According to r2SCAN+rVV10, CaAl2Si2-type BaMg2As2 has a magnetic moment per atom of 0.00 μ_B/atom.
According to optB86b-vdW, intermetallic LiCaBi (space group Pnma, No. 62) has a magnetic moment per atom of 0.00 μ_B/atom.